Task: estimate the PBEsol ΔSCF on r2SCAN+rVV10 geometries result for an O atom (in C4H11O2Si; bonded to C and Si; accepting an H bond from O; one of 2 alike) of the adsorbed product of the step O-Si(OEt)3* → O-SiH(OEt)2* + MeCH=O (earlier: Si(OEt)4 binds at O-H and loses OEt as EtOH) on OH-terminated α-cristobalite SiO$_{2}$(101) bearing 4.9 single Si–OH groups per square nanometer (coverage 0.61 per nm²) (remark: its lab check passed, but had no case like this; the product may have lower forms).
Answer: O 1s BE (vs. E$_{vac}$ of the adsorbate-free surface, one-point calibration to experiment) 538.36 eV and XPS chemical shift of O 1s from the substrate component 0.41 eV

Task: estimate the HSE06 ΔSCF on r2SCAN+rVV10 geometries result for an O atom (bonded to H and C, and to Hf of the surface; donating an H bond to O) of intact adsorbed EtOH on clean amorphous HfO$_{2}$ surface (coverage 0.84 per nm²) (remark: its lab check passed, but had no case like this; one small patch, and a learned potential made the glass; at best metastable, as a reacted form is lower).
Answer: O 1s BE (vs. E$_{vac}$ of the adsorbate-free surface, one-point calibration to experiment) 537.87 eV and XPS chemical shift of O 1s from the substrate component 2.25 eV